DFT results

crystal & case & theory & remark & energy barrier to migrate 10 Å from the most stable site [eV] \\
\hline
single Ru interstitial in borosilicate glass containing four B per 15 Si atoms & q = +1 e, averaged over the simulation cells & PBEsol on r2SCAN geometries & not checked against measurements; the glass is a bond-switching model & 0.44 \\
Li interstitial in a-In2O3 & q = +1 e, averaged over the simulation cells & DD-PBE0 on r2SCAN geometries & not checked against measurements; a learned potential made the glass & 1.40 \\